Q: What does PBEsol on HSE06 geometries give for Vac_N-Mg_Al in 2H-AlN (charge -1, spin 1/2, about Cs symmetry, nucleus: N with 3 Al at 1.85 Å and 1 Mg at 2.07 Å, 4.87 Å from the atom with the most spin)?
A: The isotropic ¹⁴N hfcc is 3.93 MHz, the nitrogen-14 anisotropic hyperfine parameter (A∥ − a)/2 is 0.34 MHz, the CQ(¹⁴N) is -0.39 MHz and the site spin magnetisation (Voronoi-cell integration) is 0.009 electrons.